DFT results

[DFT-PBEsol] NbMoO4 in C2/m, -2.4% biaxial strain in the (010) plane: density of states within about 0.4 eV of the Fermi level = 0.263 states/eV per atom, energy relative to the unstrained cell = 22.88 meV/atom, mean in-plane stress, positive in tension = -14.06 GPa